Computed values

| crystal | symmetry | theory | remark | energy of mixing from Sr5Sb3O12 and Sr5P3O12 in the P-1 structure [meV/atom] |
|---|---|---|---|---|
| Sr₅SbP₂O₁₂ | P2/m | PBE | doubtful: the cell and its end members may not have kept one structure | -46.66 |
| Sr₅Sb₂PO₁₂ | P1̄ | SevenNet-0 (machine-learned potential) | doubtful: the cell and its end members may not have kept one structure | 73.43 |